In5Al2Sb3As4 (space group R3m, no. 160)
functional: r2SCAN
mean atomic volume: 29.7 Å³ per atom

Al4PAs3 (space group Amm2, no. 38)
functional: WC
mean atomic volume: 22.3 Å³ per atom